With r2SCAN+rVV10, we obtain for a 3-layer stack of GaS in AbbA CaaC AbbA stacking (site order: bottom to top, uppercase = anion) a spacing between the facing atomic planes of layers 1 and 2 (from the bottom) of 3.189 Å and a spacing between the facing atomic planes of layers 2 and 3 (from the bottom) of 3.189 Å.
Calculations on a 5-layer stack of WSe2 in AbA CaC AbA BcB CaC stacking (site order: bottom to top, uppercase = anion) with r2SCAN+rVV10 yield a spacing between the facing atomic planes of layers 1 and 2 (from the bottom) of 3.276 Å, a spacing between the facing atomic planes of layers 2 and 3 (from the bottom) of 3.269 Å, a spacing between the facing atomic planes of layers 3 and 4 (from the bottom) of 3.268 Å and a spacing between the facing atomic planes of layers 4 and 5 (from the bottom) of 3.275 Å.
Calculations on a stack of α-In2Se3 (fourfold side down), α-In2Se3 (fourfold side down) and α-In2Se3 (fourfold side up) (bottom to top) in AbBcA BcCaB CbAaC stacking (site order: bottom to top, uppercase = anion) with optB86b-vdW (remark: not checked against measurements; rough, as the gap is nearly or fully closed) yield a spacing between the facing atomic planes of layers 1 and 2 (from the bottom) of 2.915 Å and a spacing between the facing atomic planes of layers 2 and 3 (from the bottom) of 2.920 Å.
Calculations on 4L-MoSe2 (AbA BcB AbA BaB) (site order: bottom to top, uppercase = anion) with LDA (remark: not checked against measurements) yield a spacing between the facing atomic planes of layers 1 and 2 (from the bottom) of 3.041 Å, a spacing between the facing atomic planes of layers 2 and 3 (from the bottom) of 3.048 Å and a spacing between the facing atomic planes of layers 3 and 4 (from the bottom) of 3.047 Å.
With LDA, we obtain for a 5-layer stack of BN in Ab Ca Ac Ba Ab stacking (site order: bottom to top, uppercase = anion) (remark: not checked against measurements) a spacing between the facing atomic planes of layers 1 and 2 (from the bottom) of 3.223 Å, a spacing between the facing atomic planes of layers 2 and 3 (from the bottom) of 3.254 Å, a spacing between the facing atomic planes of layers 3 and 4 (from the bottom) of 3.229 Å and a spacing between the facing atomic planes of layers 4 and 5 (from the bottom) of 3.247 Å.
With r2SCAN+rVV10, we obtain for a 3-layer stack of H-MoTe2 in AbA BcB AbA stacking (sites lettered from the bottom, anions in capitals) a spacing between the facing atomic planes of layers 1 and 2 (from the bottom) of 3.568 Å and a spacing between the facing atomic planes of layers 2 and 3 (from the bottom) of 3.568 Å.
Calculations on a WSe2–MoSe2–WSe2 trilayer slab with atomic planes in the sequence AbA BcB CaC from bottom to top (anion positions in capital letters, lowest plane first, strained to remove the lattice mismatch) with r2SCAN+rVV10 (remark: not checked against measurements) yield a spacing between the facing atomic planes of layers 1 and 2 (from the bottom) of 3.265 Å and a spacing between the facing atomic planes of layers 2 and 3 (from the bottom) of 3.271 Å.
Calculations on rhombohedrally stacked 3L-InSe in the AbbA BccB CaaC configuration (site order: bottom to top, uppercase = anion) with LDA (remark: not checked against measurements) yield a spacing between the facing atomic planes of layers 1 and 2 (from the bottom) of 2.871 Å and a spacing between the facing atomic planes of layers 2 and 3 (from the bottom) of 2.871 Å.
Calculations on a 5-layer stack of MoS2 in AbA CaC AcA CbC BcB stacking (sites lettered from the bottom, anions in capitals) with LDA (remark: not checked against measurements) yield a spacing between the facing atomic planes of layers 1 and 2 (from the bottom) of 2.896 Å, a spacing between the facing atomic planes of layers 2 and 3 (from the bottom) of 2.929 Å, a spacing between the facing atomic planes of layers 3 and 4 (from the bottom) of 2.898 Å and a spacing between the facing atomic planes of layers 4 and 5 (from the bottom) of 2.925 Å.
With r2SCAN+rVV10, we obtain for a WS2/MoS2/WS2 trilayer with AbA CaC AcA stacking (bottom to top) (anion positions in capital letters, lowest plane first, strained to remove the lattice mismatch) (remark: not checked against measurements) a spacing between the facing atomic planes of layers 1 and 2 (from the bottom) of 3.118 Å and a spacing between the facing atomic planes of layers 2 and 3 (from the bottom) of 3.129 Å.
Calculations on few-layer WS2 (N = 4, stacking order AbA BcB CbC AcA) (site order: bottom to top, uppercase = anion) with optB86b-vdW (remark: not checked against measurements) yield a spacing between the facing atomic planes of layers 1 and 2 (from the bottom) of 3.066 Å, a spacing between the facing atomic planes of layers 2 and 3 (from the bottom) of 3.071 Å and a spacing between the facing atomic planes of layers 3 and 4 (from the bottom) of 3.066 Å.
Calculations on a stack of α-In2Se3-type Ga2Se3 (fourfold side down), α-In2Se3-type Ga2Se3 (fourfold side up) and α-In2Se3-type Ga2Se3 (fourfold side down) (bottom to top) in AbBcA BaCcB CaAbC stacking (site order: bottom to top, uppercase = anion) with r2SCAN+rVV10 (remark: not checked against measurements) yield a spacing between the facing atomic planes of layers 1 and 2 (from the bottom) of 3.213 Å and a spacing between the facing atomic planes of layers 2 and 3 (from the bottom) of 3.289 Å.